At the r²SCANh level, Hg2Mg4S3Se3 (P3m1, No. 156) shows a calculated VBM–CBM gap of 1.80 eV.